β-(InxGa1−x)2O3 (x = 0.125)–β-Ga2O3 heterointerface, pseudomorphic on β-Ga2O3(010); a dielectric-dependent hybrid + spin-orbit coupling (remark: this method failed a lab check: barrier for holes); valence band lineup (first layer measured from the second layer): -0.0427 eV